With r²SCAN+rVV10, we obtain for antipolar orthorhombic (Pbca) ZrO2 with N on 3.12% of the anion sites and compensating vacancies on 1.56% of the O sites (clamped to the polar phase's (001) plane at +2% biaxial strain, in its own lowest orientation, Zr32O61N2 cell) a cell volume normalized per cation site of 34.44 Å³ and a mean in-plane stress (tensile positive) of 6.6 GPa.
Calculations on layered hexagonal (held flat) AlN with Li on 8.33% of the cation sites and Ta on 8.33% of the cation sites (stress-free, one quasi-random Al40Li4Ta4N48 cell) with r²SCAN+rVV10 yield a cell volume normalized per cation site of 20.15 Å³ and a c/a lattice parameter ratio of 1.269.
With r²SCAN+rVV10, we obtain for GaN, layered hexagonal, buckling suppressed by constraint, cation-site dopants Mg (12.5%) and Sn (12.5%) (stress-free, one quasi-random Ga36Mg6Sn6N48 cell) a cell volume normalized per cation site of 23.10 Å³ and a c/a lattice parameter ratio of 1.381.
With r²SCAN+rVV10, we obtain for polar orthorhombic (Pca21) Hf0.5Zr0.5O2 with Ce on 12.5% of the cation sites ((111) film at -2% biaxial strain, one quasi-random Hf14Zr14Ce4O64 cell, uniform polarization reversal with oxygen crossing the cation planes, through Pbcm) a V/N_cation at the transition state of 33.19 Å³ and a computed bandgap (at the transition state) of 2.3 eV.
With r²SCAN+rVV10, we obtain for wurtzite-structure ZnS with 4.17% of its cation sites occupied by Cd (stress-free, one quasi-random Zn46Cd2S48 cell, lowest unconstrained path found for polarization reversal in 48 formula units) a V/N_cation at the transition state of 40.14 Å³, a c/a ratio at the transition state of 1.644 and a computed bandgap (at the transition state) of 2.7 eV.
With r²SCAN+rVV10, we obtain for polar orthorhombic (Pca21) HfO2 with Ce on 12.5% of the cation sites ((111) film at +2% biaxial strain, one quasi-random Hf28Ce4O64 cell, uniform polarization reversal with oxygen crossing the cation planes, through Pbcm) a V/N_cation at the transition state of 34.28 Å³ and a computed bandgap (at the transition state) of 2.1 eV.
With r²SCAN+rVV10, we obtain for magnesium- and tungsten-codoped wurtzite GaN, with 6.25% and 2.08% of cation sites occupied, respectively (stress-free, one quasi-random Ga44Mg3WN48 cell, lowest unconstrained path found for polarization reversal in 48 formula units) a V/N_cation at the transition state of 23.45 Å³, a c/a ratio at the transition state of 1.642 and a computed bandgap (at the transition state) of 1.9 eV.
With r²SCAN+rVV10, we obtain for antipolar orthorhombic (Pbca) ZrO2 with Si on 6.25% of the cation sites and Sn on 6.25% of the cation sites (stress-free, one quasi-random Zr28Si2Sn2O64 cell) a cell volume normalized per cation site of 33.19 Å³.
Calculations on polar orthorhombic (Pca21) ZrO2 with Sn on 6.25% of the cation sites (clamped to the polar phase's (111) plane at +2% biaxial strain, in its own lowest orientation, one quasi-random Zr30Sn2O64 cell) with r²SCAN+rVV10 yield a cell volume normalized per cation site of 34.71 Å³ and a mean in-plane stress (tensile positive) of 5.3 GPa.
Calculations on Hf0.5Zr0.5O2 (polar orthorhombic, No. 29) doped with Ge and Ce on 6.25% and 6.25% of the cation sites respectively (stress-free, one quasi-random Hf14Zr14Ge2Ce2O64 cell, lowest unconstrained path found for polarization reversal in 32 formula units) with r²SCAN+rVV10 yield a V/N_cation at the transition state of 33.97 Å³ and a computed bandgap (at the transition state) of 2.4 eV.
With r²SCAN+rVV10, we obtain for wurtzite AlN with Zr on 6.25% of the cation sites and compensating vacancies on 2.08% of the cation sites ((0001) film at +3% biaxial strain, one quasi-random Al44Zr3N48 cell, uniform polarization reversal through the layered hexagonal structure) a V/N_cation at the transition state of 19.52 Å³, a c/a ratio at the transition state of 1.321 and a computed bandgap (at the transition state) of 3.0 eV.
Calculations on polar orthorhombic (Pca21) Hf0.25Zr0.75O2 with Si on 3.12% of the cation sites (stress-free, one quasi-random Zr24Hf7SiO64 cell, uniform polarization reversal through the tetragonal structure) with r²SCAN+rVV10 yield a V/N_cation at the transition state of 33.80 Å³ and a computed bandgap (at the transition state) of 4.5 eV.
Calculations on Hf0.5Zr0.5O2:Sr (Pca2₁, 3.12% cation-site substitution, 1.56% of O sites vacant for charge balance) ((111) film at -3% biaxial strain, one quasi-random Zr16Hf15SrO63 cell, uniform polarization reversal through the tetragonal structure) with r²SCAN+rVV10 (remark: the tetragonal structure is distorted) yield a V/N_cation at the transition state of 32.99 Å³ and a computed bandgap (at the transition state) of 4.1 eV.
Calculations on polar orthorhombic (Pca21) HfO2 with Ti on 12.5% of the cation sites (clamped to the polar phase's (001) plane at -2% biaxial strain, in its own lowest orientation, one quasi-random Hf28Ti4O64 cell) with r²SCAN+rVV10 yield a cell volume normalized per cation site of 32.58 Å³ and a mean in-plane stress (tensile positive) of -0.2 GPa.
Calculations on GaN, layered hexagonal, buckling suppressed by constraint, cation-site dopants Li (12.5%) and P (12.5%) (stress-free, one quasi-random Ga36Li6P6N48 cell) with r²SCAN+rVV10 yield a cell volume normalized per cation site of 21.37 Å³ and a c/a lattice parameter ratio of 1.409.
With r²SCAN+rVV10, we obtain for non-polar orthorhombic Hf0.5Zr0.5O2 (space group Pbcn) co-doped with 6.25 cat.% Al and 6.25 cat.% Ta (clamped to the polar phase's (001) plane at 0% biaxial strain, in its own lowest orientation, one quasi-random Hf14Zr14Al2Ta2O64 cell) a cell volume normalized per cation site of 36.42 Å³ and a mean in-plane stress (tensile positive) of 6.5 GPa.